pair of neutral Mg and Rb atoms in vacuum, lowest-energy state found, with respect to the isolated atoms
functional: scalar-relativistic PBE0
remark: not checked against measurements
interaction potential at an internuclear distance of 1.8 Å: 7.654 eV
interaction potential at an internuclear distance of 2 Å: 4.738 eV
interaction potential at an internuclear distance of 2.2 Å: 3.080 eV
interaction potential at an internuclear distance of 2.4 Å: 2.049 eV
interaction potential at an internuclear distance of 2.6 Å: 1.342 eV
interaction potential at an internuclear distance of 2.8 Å: 0.785 eV

pair of neutral Ca and Bi atoms in vacuum, lowest-energy state found, with respect to the isolated atoms
functional: scalar-relativistic Hartree-Fock
remark: not checked against measurements
interaction potential at an internuclear distance of 0.3 Å: 9473.6 eV
interaction potential at an internuclear distance of 0.35 Å: 6383.6 eV
interaction potential at an internuclear distance of 0.4 Å: 4409.3 eV
interaction potential at an internuclear distance of 0.45 Å: 3132.9 eV
interaction potential at an internuclear distance of 0.5 Å: 2296.3 eV
interaction potential at an internuclear distance of 0.6 Å: 1313.1 eV

pair of neutral Rb and Au atoms in vacuum, lowest-energy state found, with respect to the isolated atoms
functional: scalar-relativistic ωB97M-V
remark: not checked against measurements
interaction potential at an internuclear distance of 0.8 Å: 647.2 eV
interaction potential at an internuclear distance of 0.9 Å: 396.6 eV
interaction potential at an internuclear distance of 1 Å: 246.3 eV
interaction potential at an internuclear distance of 1.1 Å: 155.7 eV
interaction potential at an internuclear distance of 1.2 Å: 100.1 eV
interaction potential at an internuclear distance of 1.3 Å: 65.02 eV

pair of neutral Ne and Br atoms in vacuum, lowest-energy state found, with respect to the isolated atoms
functional: scalar-relativistic Hartree-Fock
remark: not checked against measurements
interaction potential at an internuclear distance of 1 Å: 56.84 eV
interaction potential at an internuclear distance of 1.1 Å: 37.04 eV
interaction potential at an internuclear distance of 1.2 Å: 25.19 eV
interaction potential at an internuclear distance of 1.3 Å: 17.73 eV
interaction potential at an internuclear distance of 1.4 Å: 12.71 eV
interaction potential at an internuclear distance of 1.5 Å: 9.152 eV

an isolated pair of neutral As and Te atoms, lowest electronic state found, relative to the separate atoms
functional: scalar-relativistic ωB97M-V
remark: not checked against measurements; the basis may hold a barely bound electron too tightly
interaction potential at an internuclear distance of 0.4 Å: 4877.1 eV

pair of neutral Mg and Xe atoms in vacuum, lowest-energy state found, with respect to the isolated atoms
functional: scalar-relativistic ωB97M-V
remark: not checked against measurements
interaction potential at an internuclear distance of 0.5 Å: 1236.3 eV
interaction potential at an internuclear distance of 0.6 Å: 736.0 eV
interaction potential at an internuclear distance of 0.7 Å: 457.5 eV
interaction potential at an internuclear distance of 0.8 Å: 285.3 eV
interaction potential at an internuclear distance of 0.9 Å: 182.8 eV
interaction potential at an internuclear distance of 1 Å: 122.1 eV

pair of neutral Al and P atoms in vacuum, lowest-energy state found, with respect to the isolated atoms
functional: scalar-relativistic Hartree-Fock
remark: not checked against measurements
interaction potential at an internuclear distance of 0.125 Å: 9992.2 eV
interaction potential at an internuclear distance of 0.15 Å: 7354.0 eV
interaction potential at an internuclear distance of 0.2 Å: 4309.3 eV
interaction potential at an internuclear distance of 0.25 Å: 2709.3 eV
interaction potential at an internuclear distance of 0.3 Å: 1811.5 eV
interaction potential at an internuclear distance of 0.35 Å: 1282.0 eV

pair of neutral Si and Pt atoms in vacuum, lowest-energy state found, with respect to the isolated atoms
functional: scalar-relativistic CCSD(T)
remark: not checked against measurements; lacks spin-orbit coupling, which matters here
interaction potential at an internuclear distance of 0.9 Å: 196.3 eV
interaction potential at an internuclear distance of 1 Å: 121.3 eV
interaction potential at an internuclear distance of 1.1 Å: 74.28 eV
interaction potential at an internuclear distance of 1.2 Å: 44.63 eV
interaction potential at an internuclear distance of 1.3 Å: 25.65 eV
interaction potential at an internuclear distance of 1.4 Å: 13.58 eV